Calculated properties

* pristine Rh(111), Cl atom (in Cl4Nb; bonded to Nb) of reacted NbCl5 (split into Cl4Nb (on Rh) and Cl (on Rh)), adsorption density 1.01 nm⁻²: r²SCAN on r²SCAN+rVV10 geometries (remark: other products may be lower) atoms-in-molecules (AIM) charge on Cl in the ground state -0.54 e, Bader charge on core-ionised Cl, counting the hole's positive charge 0.03 e, core-hole-induced increase in the adsorbate's Bader electron count (overestimates CT) 0.82
* Si-N cleavage reaction in silicon nitride wet etching by aqueous OH⁻ (model cluster Si(NH2)F2-NHSiH3), explicit solvation by 3 further H2O, 1 mol dm⁻³ etchant, by an associative mechanism: ωB97M-V/C-PCM//B3LYP-D4 (remark: this method missed its lab check) Gibbs energy ΔG of the post-reactive complex relative to the reactants at infinite separation (25 °C) -70.4 kJ mol⁻¹